Within PBEsol+DMFT, Ti3Au2In (P4/mmm) is found to have a largest lasting magnetic moment of any d shell in the paramagnetic regime of 0.454 μB, an instantaneous d-shell moment (maximum over sites) of 1.710 μB and a quasi-particle mass in units of the bare band mass of 1.433.
YScCTe (P63mc) was studied in PET-OMAD-S (machine-learned potential), where its modulus of rigidity (Hill average) equals 58.86 GPa, its Hill Young's modulus EH equals 146.4 GPa, its C11 equals 159.3 GPa, its C12 equals 52.86 GPa, its C13 equals 66.38 GPa and its C33 equals 169.7 GPa.
Within PET-OMat-S (machine-learned potential), Co2Pd2Ni3 (Imm2) is found to have a lowest optical-branch frequency at the BZ center (negative for an imaginary mode) of 73.51 1/cm.
C6H18Cl4P2Si (P21/c) (at 2 GPa) was studied in RS-DDH, where its calculated E_gap equals 7.0 eV.